Simulation summary

- C₃Si₂W (Imm2), (010)-oriented surface, 4.8 Å film: r2SCAN+SOC work function Φ 5.43 eV
- Ge₂LaNi (Cmcm), (001)-oriented surface, 6.3 Å film: SG4 work function Φ 3.71 eV
- ordered W₀.₅Mo₀.₅Si (P4mm), (110)-oriented surface, 11.2 Å film: MS-PBEl work function Φ 4.40 eV
- BaCu₂Ni (R-3m), (11-20)-oriented surface, 4.2 Å film: HSE work function Φ 3.30 eV
- ScSe (P6₃/mmc), (11-20)-oriented surface, 7.5 Å film: r²SCAN work function Φ 3.18 eV
- Heusler AlFe₂Mn (Fm-3m), (110)-oriented surface, 7.9 Å film: vdW-DF-cx (remark: not the ground state) work function Φ 4.67 eV
- Br₂CuLi₄N (Immm), (100)-oriented surface, 9.1 Å film: TM work function Φ 3.33 eV
- Co₅Si (P4/mmm), (101)-oriented surface, 5.0 Å film: r²SCAN work function Φ 4.44 eV
- Ca2RuGa3 (P63/mmc), (10-10) surface, 9.5 Å film: HSE work function Φ 2.65 eV
- In₆LaRh₄ (I-42m), (001)-oriented surface, 14.9 Å film: HSE work function Φ 4.01 eV
- Cu₂GaGeLa (P4/nmm), (100)-oriented surface, 4.2 Å film: HSE work function Φ 3.90 eV
- AgLa₂Mg₄Pt (Amm2), (110)-oriented surface, 7.8 Å film: HSEsol work function Φ 3.48 eV
- ordered ScTa₀.₅Nb₀.₅Ge, (001) surface slab, about 15 Å thick: HISS work function Φ 2.46 eV
- S₆Se₂Sn₃Ta (Pm), free-standing 2D crystal, 2 layers: HISS (remark: doubtful) work function Φ 5.47 eV
- NbTa₂ (I4/mmm), (100)-oriented surface, 8.2 Å film: vdW-DF-cx work function Φ 3.24 eV
- Au₂In₂Ni₃ (R-3m), (0001)-oriented surface, 20.0 Å film: HSE work function Φ 4.49 eV